Formula, Symmetry, Method, Remark, Highest zone-center phonon [cm⁻¹]
CaZn2As2, P-3m1, PBEsol, without LO-TO splitting, 215
ZnSrSbF, P4/nmm, PBEsol, without LO-TO splitting, 259
half-Heusler NbFeBi, F-43m, PBEsol, without LO-TO splitting, 250
HfSiC₂, P4̄m2, PET-OMat-S+D3(BJ) (machine-learned potential), without LO-TO splitting, 750